Simulation summary

Compound  System  Theory  Remark  Thermodynamic charge-state transition energy (+6/+5) measured from the valence band top of amorphous In2O3 [eV]
O-site N with added F close to the a-HfO2/a-In2O3 interface  2.3 Å deep in a-In2O3, measured from interface 1  HSE  one site in one model; a metastable level; the glass itself may hold the carrier; includes a wider rearrangement of the stack; an unsure charge correction; its depth differs with its charge; this method missed its lab check  1.50